Simulation summary

Task: estimate the DFT-HSE06 result for HfSnS₂ (112̄0) (space group R3̄m, rhombohedral) (13.9 Å thin film).
Answer: work function 4.2 eV

Task: estimate the DFT-r2SCAN result for the (100) surface of BaMg2PtAu (space group I4mm) (6.6 Å film) (remark: doubtful).
Answer: work function 3.3 eV

Q: What does SOGGA give for the (0001) surface of RhPt3Sb8 (space group R-3) (7.4 Å film)?
A: The work function is 4.4 eV.

Task: estimate the DFT-PBEsol result for the (100) surface of V5Ir (space group Cmmm) (8.5 Å film).
Answer: work function 4.9 eV

Task: estimate the optB86b-vdW result for LaCo₂As₂ (101) (space group I4/mmm, tetragonal) (11.2 Å thin film).
Answer: work function 4.6 eV

Task: estimate the HSE12s result for MnPt₇Si₂ (100) (space group I4/mmm, tetragonal) (5.9 Å thin film) (remark: not the ground state).
Answer: work function 5.1 eV

Q: What does DFT-HSE06 give for a sheet of VTe5?
A: The work function is 4.3 eV.

Q: What does DFT-PBEsol give for the (100) surface of SrAg2GaS4 (space group I-42m) (10.1 Å film)?
A: The work function is 6.0 eV.

Task: estimate the DFT-r2SCAN result for the (11-20) surface of Zr4C2TeSe (space group P-6m2) (3.5 Å film).
Answer: work function 4.0 eV

Task: estimate the DFT-r2SCAN result for the (100) surface of CaFeNiAs2 (space group I-4m2) (4.0 Å film) (remark: not the ground state).
Answer: work function 4.8 eV

Q: What does DFT-PBEsol give for a (100) slab of RuIr₂Co (~8 Å thick ({110} of the parent tetragonal lattice), outermost Ru replaced by Pt) (remark: doubtful)?
A: The work function is 5.4 eV.

Task: estimate the rev-vdW-DF2 result for a (100) slab of Ba₃Al₂Sn₂ (~11 Å thick).
Answer: work function 3.2 eV

Q: What does r²SCAN+SOC give for Zr₃Sn (111) (space group Pm3̄m, cubic) (15.3 Å thin film)?
A: The work function is 4.1 eV.

Q: What does HISS give for the (001) surface of Zr4TaN4 (space group I4/m) (9.2 Å film)?
A: The work function is 2.9 eV.

Task: estimate the DFT-PBEsol result for MgZr₂In (100) (space group I4/mmm, tetragonal) (10.9 Å thin film).
Answer: work function 3.9 eV

Task: estimate the DFT-r2SCAN result for YCo₂In (001) (space group Pmma, orthorhombic) (7.1 Å thin film) (remark: doubtful).
Answer: work function 4.0 eV